Task: estimate the TASK on r2SCAN+rVV10 geometries result for a zero-bias MIM junction of FE Hf0.5Zr0.5O2(001) (Pca2_1) with Mo(110) on both sides (8 cation planes thick, ordered alloy, bcc Mo strained to fit the film, abrupt single-domain model, polarization counted from cubic fluorite, with 1/2 O removed and 1/2 F added for each outermost cation at its top interface, polarized toward the top interface) (remark: not checked against measurements).
Answer: electric field in the film perpendicular to the interfaces (positive in the polarisation direction) 0.4 MV/cm

Task: estimate the RPBE on r2SCAN+rVV10 geometries result for a wurtzite-phase Al0.67Sc0.33N(0001) layer between two molybdenum (110) contacts held at the same potential (8 cation planes thick, ordered alloy with zigzag chains of the rarer cation, bcc Mo strained to fit the film, single domain, with 1/3 F added for each outermost cation at its top interface, polarized away from the top interface) (remark: not checked against measurements; an interface reacted).
Answer: electric field in the film perpendicular to the interfaces (positive in the polarisation direction) 1.6 MV/cm

Task: estimate the r2SCAN+rVV10 result for a wurtzite-phase Al0.67Sc0.33N(0001) layer between two platinum (111) contacts held at the same potential (film 8 cation layers thick, zigzag-chain ordering of the rarer cation, fcc Pt coherently strained to the film, abrupt monodomain model, full Hf substitution of the outermost cation plane at the top interface, P pointing toward the bottom interface) (remark: not checked against measurements).
Answer: electric field in the film perpendicular to the interfaces (positive in the polarisation direction) -3.3 MV/cm

Task: estimate the RPBE on r2SCAN+rVV10 geometries result for a zero-bias MIM junction of FE ZrO2(001) (Pca2_1) with Mo(110) on both sides (8 cation planes thick, bcc Mo strained to fit the film, abrupt single-domain model, polarization counted from cubic fluorite, with 1/2 O added for each outermost cation at its top interface, polarized away from the top interface) (remark: not checked against measurements).
Answer: electric field in the film perpendicular to the interfaces (positive in the polarisation direction) 1.1 MV/cm

Q: What does PBEsol on r2SCAN+rVV10 geometries give for a zero-bias MIM junction of FE Hf0.5Zr0.5O2(001) (Pca2_1) with W(110) on both sides (8 cation planes thick, ordered alloy, bcc W strained to fit the film, abrupt single-domain model, polarization counted from cubic fluorite, with 1/2 O removed for each outermost cation at its top interface, polarized toward the top interface) (remark: not checked against measurements)?
A: The electric field in the film perpendicular to the interfaces (positive in the polarisation direction) is -1.5 MV/cm.

Q: What does PBEsol on r2SCAN+rVV10 geometries give for a shorted capacitor of polar (Pca21) Hf0.5Zr0.5O2 (001) between Ti-ended TiN(111) electrodes (8 cation planes thick, ordered alloy, rock-salt TiN strained to fit the film, abrupt single-domain model, polarization counted from cubic fluorite, with Al in place of the metal of the electrode's first plane at its top interface, polarized toward the top interface) (remark: not checked against measurements; the film became distorted at an interface)?
A: The electric field in the film perpendicular to the interfaces (positive in the polarisation direction) is -3.4 MV/cm.